{"formula": "SrSiN2", "sg": "Cmce", "xc": "r2SCAN", "formation energy [eV per atom]": -1.39}
{"formula": "RbC2O2", "sg": "C2/m, monoclinic", "xc": "HLE16", "mean electronic relative permittivity": 2.269, "long-wavelength refractive index (mean over directions)": 1.506}